Simulation summary

SeO₂ [Aea2] by r2SCAN meta-GGA → electron effective mass m* 1.28 m0
Pt₃Pd₂Cu [P3̄m1] by r2SCAN meta-GGA → ΔE_f -0.09 eV atom⁻¹
TiWNi2Si2 [P21/m] by PET-OMat-S (machine-learned potential) (remark: without LO-TO splitting) → highest Γ-point phonon frequency 422 1/cm
MnH₂ [I4/mmm], external pressure of 15 GPa by HSE06 hybrid DFT (remark: not the ground state) → theoretical band gap E_g 0.00 eV